Crystal; Symmetry; System; Functional; Remark; Net spin moment of the cell [μB]; Largest spin moment on one atom [μB]
Zn8S5Se2Te; P3m1; neutral antisite Te on the Zn sublattice (Te_Zn) (site 5 of 8), 48 atoms per supercell; TASK; -; 0.003; 0.000
In3GaSe4; P-6m2; P replacing Se (P_Se) (site 1 of 4), sublattice concentration 1/24; rVV10; doubtful; 0.124; 0.030